Computed values

Pnma PtSi(100) on Pm-3m SrTiO3(110), fit 2 was studied in r2SCAN+rVV10 (remark: this method failed a lab check: work of separation), where its separation work equals 1.55 J m-2.